Simulation summary

potassium cadmium fluoride (KCd2F6) in P-31m, no. 162; r2SCAN meta-GGA; enthalpy of formation: -2.3 eV per atom
ordered Ga0.125Al0.875 in Fm-3m, no. 225; r2SCAN meta-GGA; enthalpy of formation: 0.0 eV per atom
Sn(NH3)2F4 in P21/c; r2SCAN+rVV10; enthalpy of formation: -1.4 eV per atom
C7H19Cl2CuN3 in P-1; r2SCAN+rVV10; enthalpy of formation: -0.3 eV per atom
intermetallic SrPd2 in P63/mmc, no. 194; r2SCAN meta-GGA; enthalpy of formation: -0.6 eV per atom
Y3CoO6 in Cmc21; r2SCAN+U; enthalpy of formation: -3.2 eV per atom
CuBi2 in C2/m; r2SCAN+rVV10; enthalpy of formation: 0.1 eV per atom
intermetallic Ta5Mo4 in P-3m1, no. 164; r2SCAN meta-GGA; enthalpy of formation: -0.2 eV per atom